Computed values

* amorphous In-Ga-Zn oxide (In:Ga:Zn = 1:2:1), Ga atom (bonded to 4 O; to 5 O without the defect; 3.68 Å from the defect) at interstitial H (charge -1; as a hydroxyl; nearest metals Ga at 2.3 Å, Zn at 2.3 Å, In at 2.6 Å, Ga at 2.8 Å and Ga at 3.0 Å): HSE06 on r2SCAN geometries (remark: such values missed their lab check; a learned potential made the glass; it may ionize in a larger cell; metals trap two of the electrons, and in HSE06 such forms are almost never as stable as charge +1) ⁷¹Ga QCC (C_Q) 16.0 MHz